We ran B3LYP-D4/C-PCM with no outer waters on [CrF3(H2O)]- in aqueous media (square planar, quintet) and found that its length of the shortest Cr–F bond is 1.931 Å, its longest Cr–F bond length is 1.942 Å and its r(Cr–O_water) is 2.110 Å.